First-principles data

Compound; Symmetry; Case; Method; Remark; Result
GaBPSb; P3m1; Sn substituting for P, 1 in 9; r2SCAN+SOC; doubtful; substitution energy 2.22 eV
ScHfAg₄; P4/mmm; -; DFT-LDA; -; density of states within about 0.2 eV of the Fermi level 0.489 states/eV per atom
PdInPb; Ima2; -; DFT (r2SCAN); -; "density 10.86 g/cm³; mean distance to the nearest neighbour 2.860 Å; lattice constant a 5.779 Å; lattice constant b 6.785 Å; lattice constant c 6.685 Å; mean distance from In to its 15 nearest neighbours 3.341 Å"
Rb₄IrO₄; C2/m; point defect V_Rb× (6-fold site), calculated in a cell of 36 atoms; hybrid DFT (HSE06); -; "theoretical widest gap near the Fermi level 1.627 eV; theoretical gap between filled and empty levels 0.000 eV; net spin moment of the cell 11 μB; largest spin moment on one atom 1.434 μB"